Simulation summary

crystal, symmetry, system, method, remark, result
Fe3Ge, Pm-3m, "Sn(Fe) defect, with 16.7% tin", PBEsol+DMFT, -, max. long-lived d moment (PM state) 2.356 μB; largest instantaneous d-electron local moment 2.600 μB
half-Heusler TiPtGe, F-43m, "Ru substituting for Ti, 1 in 8", PBEsol+DMFT, -, max. long-lived d moment (PM state) 0.966 μB; largest instantaneous d-electron local moment 1.755 μB
LiNbO3-type ZnGeO3, R3c, "Ni(Zn) defect, 1/8 substitution", PBEsol+DMFT, -, max. long-lived d moment (PM state) 1.878 μB; largest instantaneous d-electron local moment 1.912 μB
ordered Zr0.5Ti0.5WSi4, C222, -, PBEsol+DMFT, -, max. long-lived d moment (PM state) 0.080 μB; largest instantaneous d-electron local moment 1.635 μB
AuNiBa2As2, P-6m2, -, PBEsol+DMFT, -, max. long-lived d moment (PM state) 0.468 μB; largest instantaneous d-electron local moment 1.004 μB
NiSrGe3, I4mm, "Co(Ni) defect, 1/5 substitution", PBEsol+DMFT, -, max. long-lived d moment (PM state) 0.122 μB; largest instantaneous d-electron local moment 1.360 μB
Co2MgP2, I4/mmm, -, PBEsol+DMFT, -, max. long-lived d moment (PM state) 0.155 μB; largest instantaneous d-electron local moment 1.337 μB
delta-MoN, P63mc, -, PBEsol+DMFT, -, max. long-lived d moment (PM state) 0.089 μB; largest instantaneous d-electron local moment 1.655 μB
Sn2TiIn3O6, C2/m, -, PBEsol+DMFT, -, max. long-lived d moment (PM state) 0.581 μB; largest instantaneous d-electron local moment 1.437 μB; mass enhancement m*/m 1.759
Sn4CoFe (100), I422, film thickness 9.5 Å, PBEsol+DMFT, -, max. long-lived d moment (PM state) 1.297 μB; largest instantaneous d-electron local moment 2.051 μB; mass enhancement m*/m 2.248
Rb3MnH5, I4/mcm, "Co substituting for Mn, 1 in 4", PBEsol+DMFT, not the ground state, max. long-lived d moment (PM state) 4.700 μB; largest instantaneous d-electron local moment 4.733 μB
MoReV2S8, Pmm2, -, PBEsol+DMFT, -, max. long-lived d moment (PM state) 0.267 μB; largest instantaneous d-electron local moment 1.787 μB
Al5Ti2 (100), C2/m, film thickness 5.7 Å, PBEsol+DMFT, -, max. long-lived d moment (PM state) 0.591 μB; largest instantaneous d-electron local moment 1.787 μB; mass enhancement m*/m 1.363
Ni2SiO4 spinel, -, "N(O) defect, 1/16 substitution", PBEsol+DMFT, -, max. long-lived d moment (PM state) 1.876 μB; largest instantaneous d-electron local moment 1.909 μB
RuCrMo2N4, P-3m1, -, PBEsol+DMFT, -, max. long-lived d moment (PM state) 0.988 μB; largest instantaneous d-electron local moment 2.128 μB
CoPTe, P21/c, -, PBEsol+DMFT, -, max. long-lived d moment (PM state) 0.000 μB; largest instantaneous d-electron local moment 1.319 μB; mass enhancement m*/m 1.146